- InGaZnO4 (amorphous), Zn atom (bonded to 4 O at 1.85 to 2.11 Å), defect-free quenched configuration #4: r²SCAN with semicore states (remark: such values missed their lab check; a learned potential made the glass) quadrupole coupling C_Q of ⁶⁷Zn -31.3 MHz